{"compound": "slab model of the cubic HfO₂ (100) surface (Fm-3m, free-standing, 6 cation layers)", "system": "with 1 H2O taken up on each face per 25 Å² cell", "method": "r²SCAN on r²SCAN+rVV10 geometries", "remark": "not checked against measurements; the film left that phase as it relaxed, and what it became depends on the search", "slab energy in excess of the bulk crystal and free H₂O at 0 K, divided by the total area of both surfaces [J m-2]": -0.171, "total energy referenced to the bulk monoclinic (P21/c) crystal and isolated H₂O molecules at T = 0 K [meV per cation]": 188.1}
{"compound": "free-standing La₂O₃ (0001) thin film of 4 cation layers (hexagonal, P-3m1)", "system": "indexed on a 3.9 × 3.9 × 6.1 Å cell, 2×2 cell, with 5 HF taken up on each face per 53 Å² cell", "method": "r²SCAN on r²SCAN+rVV10 geometries", "remark": "not checked against measurements; the film left that phase as it relaxed, and what it became depends on the search; the phase may yet survive in DFT", "slab energy in excess of the bulk crystal and free HF at 0 K, divided by the total area of both surfaces [J m-2]": -2.257, "relative energy with respect to bulk hexagonal P-3m1 and gas-phase HF at 0 K [meV per cation]": -940.8, "energy of adsorption on the initially bare film, per HF (negative when energetically favoured) [eV]": -2.033}
{"compound": "polar o-phase (Pca21) Hf₀.₅Zr₀.₅O₂ (101) film with 8 layers of metal ions and vacuum on both sides", "system": "polar axis c, Hf and Zr in alternate planes, with 1 × (3 O replaced by 2 N) on each face per 37 Å² cell, faces named by its polarization as cut", "method": "one-shot HSE06 on r²SCAN+rVV10 orbitals and geometries", "remark": "not checked against measurements; the film left that phase as it relaxed, and what it became depends on the search", "surface excess energy per unit area, averaged over the top and bottom surfaces and referenced to the crystal and free NH₃ and H₂O at 0 K [J m-2]": 3.345, "E_rel w.r.t. bulk monoclinic P21/c, NH₃(g) and H₂O(g) at 0 K [meV per cation]": 1026.6}
{"compound": "polar o-phase (Pca21) ZrO₂ (011) film with 8 layers of metal ions and vacuum on both sides", "system": "polar axis c, bare", "method": "PBEsol on r²SCAN+rVV10 geometries", "remark": "not checked against measurements; includes the effect of the field from its faces' net charge; it may have no barrier to the lower form; only metastable", "surface excess energy per unit area relative to the parent crystal, averaged over both sides [J m-2]": 1.573, "E_rel (reference: bulk monoclinic P21/c) [meV per cation]": 516.7}